Computed values

- HfO2(001) (monoclinic, clean surface), C atom (in C5HF6O2; bonded to H and 2 C) of reacted hexafluoroacetylacetone (enol) (split into C5HF6O2 (on Hf and O) and H (on O)), coverage 0.95 per nm²: r²SCAN ΔSCF on r²SCAN+rVV10 geometries (remark: its lab check passed, but had no case like this; the surface is metastable, as it has a lower form; other products may be lower) core-level C 1s binding energy (from the vacuum level of the adsorbate-free surface, calibrated to one measured line) 289.50 eV
- In-Ga-O in the amorphous phase (In:Ga at. ratio 1:2), In atom (bonded to 6 O at 2.05 to 2.26 Å), defect-free, quenched sample 3: DFT-r2SCAN (remark: such values missed their lab check, which had only other elements; a learned potential made the glass) quadrupole coupling C_Q of ¹¹⁵In -192 MHz, field-gradient asymmetry η 0.42